C6H4BrNO3 (P21/c, monoclinic), P = 1 GPa by HSE06+D3 => me* 2.03 m_0
CsAlS2 (C2/c, monoclinic) by r2SCAN => me* 0.34 m_0
MgCd3STe3 (R3m) by mBJ => me* 0.23 m_0
C3H3IN2O3 (P21/m, monoclinic) by HSE12+SOC (remark: doubtful) => me* 5.99 m_0
InSH (Pm, monoclinic), -1% [001] uniaxial strain by r2SCAN+D3(BJ) => me* 0.33 m_0
Cd2Pb4Se3S3 (P1, triclinic) by PBEsol (remark: doubtful) => me* 0.20 m_0
Pb2MgZn3S6 (Pm, monoclinic) by GLLB-SC (remark: doubtful) => me* 0.64 m_0
XeF2 (I4/mmm, tetragonal) by r2SCAN+D3(BJ) => me* 1.42 m_0
C3H3BrN2O3 (P21/m, monoclinic) by rVV10 => me* 4.11 m_0
C20H10N2 (P-1, triclinic), P = 1.5 GPa by TASK => me* 2.60 m_0
C7H5N (Pc, monoclinic) by HSE06+D3 => me* 2.12 m_0
Zn4Te2SSe (Cm, monoclinic) by PBEsol => me* 0.11 m_0